Simulation summary

We ran hybrid DFT (HSE06) on a N–Zn defect pair (N_O–Zn_In) in bixbyite indium oxide (charge +3, spin 1/2, on the In site with 6 O at a mean 2.19 Å, about C1 symmetry, nucleus: Zn with 1 N at 1.93 Å and 3 O at 1.93 to 1.95 Å, part of the defect, 1.93 Å from the atom with the most spin) (remark: the isotropic part lacks core polarization) and found that its a_iso(⁶⁷Zn) is 15.3 MHz and its Zn-67 anisotropic HFCC A_dip (A∥ = A_iso + 2A_dip) is 4.92 MHz.

When the reaction Si2H6(g) → SiH3* + SiH3* (dissociative adsorption; SiH3 goes to the Ga atom and SiH3 to the As atom) at two top atoms that face each other across a trough (bare Ga and bare As) on clean GaAs(110) surface (cell cross-section 1.35 nm² parallel to the surface) is calculated with r2SCAN+rVV10, the d(Si–Ga) at the TS (bond formed) is 2.67 angstrom, the d(Si–As) at the TS (bond formed) is 2.38 angstrom, the d(Si–Si) at the TS (bond cleaved) is 2.77 angstrom and the lower bound on the imaginary mode frequency at the first-order saddle point is 145 cm^-1.

We ran hybrid DFT (HSE06) on a Ge3≡Ge• dangling bond near the SiO2/Ge(001) interface (1.0 Å deep in Ge, measured from interface 2) (remark: one site in one model; shallow levels aren't counted) and found that its Fermi-level-independent charge state within the band gap of Ge is -1 e.

We ran TASK on r2SCAN geometries on In-site-doped InSb (F-43m) with 9.0×10²⁰ Si atoms per cm³ (6.25% of that sublattice) (without spin-orbit coupling, r2SCAN+rVV10 cell size and shape kept as before doping, periodically spaced neutral dopants) (remark: the same calculation in HSE06 missed its lab check) and found that its calculated band gap change of the undoped host at the same electron concentration in a jellium background is -0.018 eV.

We ran PBEsol on HSE06 geometries on a P–F defect pair (P_Si–F_i) in 4H-silicon carbide [P63mc] (4H polytype, charge +1, spin 1/2, on the quasi-cubic site of Si, about C1 symmetry, nucleus: Si with 4 C at 1.86 to 1.90 Å, 1.9 Å from the atom with the most spin) (remark: this charge is never the stable one; the isotropic part lacks core polarization) and found that its isotropic ²⁹Si hyperfine parameter A_iso is 6.15 MHz and its anisotropic ²⁹Si hyperfine constant b (A∥ = a + 2b) is 0.45 MHz.

We ran hybrid DFT (HSE06) on polar orthorhombic (Pca21) Hf0.5Zr0.5O2 with Ba on 3.12% of the cation sites and Ta on 6.25% of the cation sites (fully relaxed Zr15Hf14Ta2BaO64 supercell, one special quasi-random structure) (remark: not checked against measurements) and found that its average high-frequency dielectric constant ε∞ is 4.59.

When Tc on Zr's site in monoclinic ZrO2 [P21/c] (net spin 2 μB at charge +1 and 3 μB at charge 0) is calculated with hybrid DFT (HSE06) (remark: such energies were too low in their lab check), the vertical emission energy for radiative capture of an electron by the defect in charge state +1 is 1.77 eV and the Franck-Condon photoionization energy for electron release from charge 0 is 4.64 eV.

We ran DFT (r2SCAN) on a Ga atom (bonded to 4 O; 2.39 Å from the defect) at interstitial H (charge -1; as H on metal; nearest metals Ga at 1.5 Å, Ga at 2.4 Å, Ga at 2.6 Å, Ga at 3.0 Å and Ga at 3.1 Å) in a-GaZnO (Ga:Zn = 5:1) (remark: such values missed their lab check; a learned potential made the glass; usually not the lowest form at this charge) and found that its gallium-71 quadrupolar coupling C_Q is -9.9 MHz and its EFG asymmetry parameter η is 0.72.

When a Li interstitial defect in BiSbTe3 [P2/m] (ordered structure, atoms exchanged with the bulk elements) is calculated with hybrid DFT (HSE06) (remark: an unsure finite-size correction; a lower state may be missing; not checked against measurements), the formation energy ΔEf with the Fermi level at the center of the bandgap is -1.26 eV, the stable charge state q at midgap EF is 1 e and the formation energy at the VBM for charge state +1 is -1.58 eV.

When a Pt substitutional on Al in aluminum antimonide is calculated with hybrid DFT (HSE06), the nearest-neighbour Pt–Sb distance, charge state -3 is 2.56 angstrom and the off-centre displacement of the Pt atom at charge -3 is 0.02 angstrom.

When a Ga atom (with a share of the trapped electrons; neighbours O at 1.90, 2.07 and 2.23 Å; nearest metal Ga at 2.99 Å; 1.5 Å from the defect) at an O vacancy (charge 0; the missing O was bonded to 3 Ga; nearest metals Ga at 1.5 Å, Ga at 2.0 Å, Ga at 2.1 Å, In at 3.5 Å and Ga at 3.7 Å) in amorphous In-Ga oxide (In:Ga = 1:5) is calculated with HSE06 on r2SCAN geometries (remark: such values missed their lab check; a learned potential made the glass; the sign means little, as η is near 1), the gallium-71 quadrupolar coupling C_Q is 30.5 MHz and the EFG asymmetry parameter η is 0.98.

When diffusion of the interstitial F in bulk fluorite NiSi2 is calculated with DFT (r2SCAN) (remark: not checked against measurements), the activation barrier for migration is 0.98 eV.

When gaseous CF3OO (name: trifluoromethylperoxyl radical) is calculated with binary-encounter-Bethe (BEB) theory on G0W0 levels//ωB97X-D3(BJ) (remark: not checked against measurements), the total electron ionization cross section at 15 eV is 0.147 Å², the total electron ionization cross section at 20 eV is 0.868 Å², the total electron ionization cross section at 30 eV is 3.06 Å², the total electron ionization cross section at 50 eV is 5.76 Å², the total electron ionization cross section at 70 eV is 6.98 Å² and the total electron ionization cross section at 100 eV is 7.60 Å².

We ran DD-r2SCAN + one-dimensional multiphonon theory with HSE06 coupling on a W substitutional on Hf in hafnium oxide [Pca21] (overall spin moment 3 μB when the defect charge is -1, 2 μB when it is -2) (remark: one charge is never the lowest (negative U); from an extrapolated curve; such values missed their lab check badly, and real capture can be far faster) and found that its electron trapping cross-section at 300 K, direct multiphonon mechanism, trap charge -1 before capture is 2.2e-16 cm².

We ran DFT (r2SCAN) on a N interstitial defect in trinickel aluminide [Pm-3m] (lowest-energy site, N coordinated by 6 Ni) (remark: run without spin, though r2SCAN would give the crystal moments) and found that its N vibrational energy ħω (lowest of three modes, frozen host lattice) is 80 meV, its second-lowest of the three local vibrational mode energies of N (host atoms fixed) is 80 meV and its energy of the highest of the three local vibrational modes of N in a frozen host lattice is 80 meV.

We ran HSE06 + one-dimensional multiphonon theory on Zn on Al's site next to a vacancy of N in wurtzite AlN [P63mc] (net spin 1 μB at charge -1 and 0 μB at charge -2) (remark: such values missed their lab check badly, and real capture can be far faster) and found that its electron trapping cross-section at 300 K, direct multiphonon mechanism, trap charge -1 before capture is 9.7e-20 cm², its electron trapping cross-section at 150 K, direct multiphonon mechanism, trap charge -1 before capture is 6.4e-21 cm², its electron trapping cross-section at 450 K, direct multiphonon mechanism, trap charge -1 before capture is 3.9e-19 cm², its direct multiphonon electron capture coefficient at 300 K for the defect in charge state -1 is 2.1e-12 cm³/s and its activation energy of the electron capture cross-section near 300 K, charge state -1 is 0.10 eV.